Computed values

gaseous AuCl3, name: gold trichloride
functional: ωB97M-V//ωB97X-D3(BJ)
weight of Cl-centered 3p orbitals in the relaxed anion's excess-electron orbital: 60 %
weight of Au-centered 5d orbitals in the relaxed anion's excess-electron orbital: 31 %
weight of Au-centered 6s orbitals in the relaxed anion's excess-electron orbital: 6 %
root-mean-square radius of the excess electron's orbital at the optimized anion geometry: 2.1 angstrom

gaseous SnCl3(NHtBu), name: (tert-butylamido)trichlorotin
functional: ωB97M-V//ωB97X-D3(BJ)
weight of Cl-centered 3p orbitals in the relaxed anion's excess-electron orbital: 41 %
weight of Sn-centered 5s orbitals in the relaxed anion's excess-electron orbital: 32 %
weight of Sn-centered 5p orbitals in the relaxed anion's excess-electron orbital: 18 %
root-mean-square radius of the excess electron's orbital at the optimized anion geometry: 2.3 angstrom

gaseous Sn(SiMe3)Cl3, name: trichloro(trimethylsilyl)tin
functional: ωB97M-V//ωB97X-D3(BJ)
weight of Cl-centered 3p orbitals in the relaxed anion's excess-electron orbital: 34 %
weight of Sn-centered 5p orbitals in the relaxed anion's excess-electron orbital: 30 %
weight of Sn-centered 5s orbitals in the relaxed anion's excess-electron orbital: 24 %
weight of Si-centered 3p orbitals in the relaxed anion's excess-electron orbital: 4 %
root-mean-square radius of the excess electron's orbital at the optimized anion geometry: 2.3 angstrom

gaseous GeCl3(OMe), name: trichloro(methoxy)germane
functional: ωB97M-V//ωB97X-D3(BJ)
weight of Cl-centered 3p orbitals in the relaxed anion's excess-electron orbital: 47 %
weight of Ge-centered 4s orbitals in the relaxed anion's excess-electron orbital: 30 %
weight of Ge-centered 4p orbitals in the relaxed anion's excess-electron orbital: 14 %
root-mean-square radius of the excess electron's orbital at the optimized anion geometry: 2.2 angstrom

gaseous SF4Cl, name: chlorotetrafluorosulfur
functional: ωB97M-V//ωB97X-D3(BJ)
weight of Cl-centered 3p orbitals in the relaxed anion's excess-electron orbital: 66 %
weight of F-centered 2p orbitals in the relaxed anion's excess-electron orbital: 14 %
weight of S-centered 3s orbitals in the relaxed anion's excess-electron orbital: 9 %
weight of S-centered 3p orbitals in the relaxed anion's excess-electron orbital: 9 %
root-mean-square radius of the excess electron's orbital at the optimized anion geometry: 1.8 angstrom

gaseous ClCN, name: cyanogen chloride
functional: ωB97M-V//ωB97X-D3(BJ)
weight of Cl-centered 3p orbitals in the relaxed anion's excess-electron orbital: 47 %
weight of C-centered 2s orbitals in the relaxed anion's excess-electron orbital: 26 %
weight of C-centered 2p orbitals in the relaxed anion's excess-electron orbital: 14 %
weight of N-centered 2p orbitals in the relaxed anion's excess-electron orbital: 7 %
fraction of the relaxed anion's excess-electron orbital outside the occupied free-atom shells: 5 %
root-mean-square radius of the excess electron's orbital at the optimized anion geometry: 1.7 angstrom

gaseous SnCl3(NiPr2), name: trichloro(diisopropylamido)tin
functional: ωB97M-V//ωB97X-D3(BJ)
weight of Cl-centered 3p orbitals in the relaxed anion's excess-electron orbital: 38 %
weight of Sn-centered 5s orbitals in the relaxed anion's excess-electron orbital: 31 %
weight of Sn-centered 5p orbitals in the relaxed anion's excess-electron orbital: 17 %
weight of N-centered 2p orbitals in the relaxed anion's excess-electron orbital: 7 %
root-mean-square radius of the excess electron's orbital at the optimized anion geometry: 2.3 angstrom